{"formula": "Heusler SnFeRu₂", "observed": "saturation moment per atom = 0.825 μB (Heusler, 77 K, in a field of 7 kOe)", "xc": "r²SCAN", "net magnetization [μB per atom]": 1.09}
{"formula": "CuSc₂S", "sg": "Cmcm", "xc": "r²SCAN", "net magnetization [μB per atom]": 0.00}
{"formula": "Ni₆Sc₂B", "sg": "Fm3̄m", "xc": "r²SCAN", "remark": "the magnetic order is undecided", "net magnetization [μB per atom]": 0.09}
{"formula": "Mn4Co11Ge5", "sg": "R-3m", "xc": "r²SCAN", "net magnetization [μB per atom]": 1.30}
{"formula": "rhombohedral Al₄C₃", "xc": "r²SCAN+rVV10", "net magnetization [μB per atom]": 0.00}
{"formula": "ZnC₅PO₃NH₆Cl₂", "sg": "P2₁/c", "xc": "r²SCAN+D4", "net magnetization [μB per atom]": 0.00}
{"formula": "Al₂Zn₃Te₆", "sg": "R3", "xc": "r²SCAN", "net magnetization [μB per atom]": 0.00}
{"formula": "C15 Al₂La", "xc": "r²SCAN", "net magnetization [μB per atom]": 0.00}
{"formula": "SrSi₇P₁₀", "sg": "P1", "xc": "r²SCAN", "net magnetization [μB per atom]": 0.00}
{"formula": "V₂In₂O₇", "sg": "Cm", "xc": "HSE06", "net magnetization [μB per atom]": 0.18}
{"formula": "BaSrMgWO6", "sg": "F-43m", "xc": "r²SCAN", "net magnetization [μB per atom]": 0.00}
{"formula": "Bi₂SrSe₄", "sg": "R3̄m", "xc": "rev-vdW-DF2", "net magnetization [μB per atom]": 0.00}
{"formula": "Li4ZrNbTe2O12", "sg": "P1", "xc": "r²SCAN", "net magnetization [μB per atom]": 0.00}
{"formula": "Ni₇Ba₃B₂", "sg": "R3̄m", "xc": "r²SCAN", "net magnetization [μB per atom]": 0.00}
{"formula": "Ce3Rh2Ga2", "sg": "Pbcm", "xc": "r²SCAN", "net magnetization [μB per atom]": 0.00}
{"formula": "Fe₂O₅P", "sg": "C2/c", "xc": "r²SCAN+U", "net magnetization [μB per atom]": 0.00}
{"formula": "orthorhombic Bi₂S₃", "xc": "r²SCAN+rVV10", "net magnetization [μB per atom]": 0.00}
{"formula": "Nb₅Ge₃", "sg": "I4/mcm", "xc": "r²SCAN", "net magnetization [μB per atom]": 0.00}
{"formula": "stannite Cu2CdSiTe4", "sg": "I-42m", "xc": "HSE06", "net magnetization [μB per atom]": 0.00}
{"formula": "ordered Sn₀.₅Ge₀.₅S₂", "sg": "I4̄", "xc": "r²SCAN", "net magnetization [μB per atom]": 0.00}
{"formula": "D022-Ga₃Ti", "xc": "r²SCAN", "net magnetization [μB per atom]": 0.00}
{"formula": "RhMnLaSi₂", "sg": "I4̄m2", "xc": "r²SCAN", "net magnetization [μB per atom]": 0.00}
{"formula": "Si₂Te", "sg": "Pmmn", "xc": "r²SCAN+rVV10", "net magnetization [μB per atom]": 0.00}
{"formula": "Ta₂Ca₂O₆F", "sg": "Fd3̄m", "xc": "r²SCAN", "net magnetization [μB per atom]": 0.09}
{"formula": "Fe5B", "sg": "P-6m2", "xc": "r²SCAN", "net magnetization [μB per atom]": 2.16}
{"formula": "FeSc₂", "sg": "P1̄", "xc": "r²SCAN", "remark": "the magnetic order is undecided", "net magnetization [μB per atom]": 0.00}
{"formula": "Ti2Co3Pt3", "sg": "Pmmm", "xc": "r²SCAN", "net magnetization [μB per atom]": 0.34}
{"formula": "Ag₃Cs₃Sb₂", "sg": "R3̄m", "xc": "r²SCAN+rVV10", "net magnetization [μB per atom]": 0.00}
{"formula": "half-Heusler CoZrSb", "xc": "r²SCAN", "net magnetization [μB per atom]": 0.00}
{"formula": "ZnCo₈Zr₃", "sg": "R3m", "xc": "r²SCAN", "net magnetization [μB per atom]": 0.77}
{"formula": "FeCo7", "sg": "Im-3m", "xc": "r²SCAN", "net magnetization [μB per atom]": 2.04}
{"formula": "PF₅", "sg": "P6₃/mmc", "xc": "rev-vdW-DF2", "net magnetization [μB per atom]": 0.00}